Q: What does DFT-r2SCAN give for Ga on Zn's site next to a vacancy of Zn in InGaZnO4 (space group P2/m) (Ga and Zn ordered in rows, charge -1, atom: Ga with 5 O at 1.88 to 2.03 Å, part of the defect)?
A: The QTAIM atomic charge of Ga in the ground state is 1.94 e and the Δq$_{Bader}$(Ga) relative to the pristine bulk is 0.01 e.

Task: estimate the DFT-r2SCAN result for a Ga-site vacancy in cubic gallium monoarsenide (charge -3, atom: Ga with 4 As at 2.42 to 2.49 Å, 3.9 Å from the defect).
Answer: QTAIM atomic charge of Ga in the ground state 0.63 e and Δq$_{Bader}$(Ga) relative to the pristine bulk -0.04 e

Q: What does DFT-r2SCAN give for an oxygen divacancy in β-gallium sesquioxide (space group C2/m) (charge state 0, at the O site coordinated by 3 Ga at 1.84–1.94 Å) (remark: the vacancy's electrons may be shared out unevenly)?
A: The mean Bader charge on 4 Ga atoms at 2.2 Å from the defect centre is 1.32 e, the mean Bader charge on 4 O atoms at 2.4 Å from the defect centre is -1.29 e, the mean Bader charge on 2 Ga atoms at 2.5 Å from the defect centre is 1.88 e, the mean Bader charge on 4 O atoms at 3.8 Å from the defect centre is -1.31 e, the mean Bader charge on 4 O atoms at 4.0 Å from the defect centre is -1.31 e and the mean Bader charge on 2 O atoms at 4.2 Å from the defect centre is -1.31 e.

Q: What does DFT-r2SCAN give for a substitutional Au impurity at the Ga site in alpha-gallium mononitride (charge -2, atom: Ga with 4 N at 1.87 to 1.98 Å, 3.2 Å from the defect)?
A: The QTAIM atomic charge of Ga in the ground state is 1.62 e and the Δq$_{Bader}$(Ga) relative to the pristine bulk is 0.01 e.